Calculated properties

gaseous ZrCl3(hmds)⁺, doublet, cation of: (bis(trimethylsilyl)amido)trichlorozirconium by ωB97X-D3(BJ) → r(Zr-Cl) (center to ligand) 2.300 Å, d(Zr–N) 2.155 Å, smallest Cl–Zr–Cl valence angle 107 °, widest Cl–Zr–Cl angle 117 °, smallest ∠(Cl–Zr–N) 106 °, widest Cl–Zr–N angle 111 °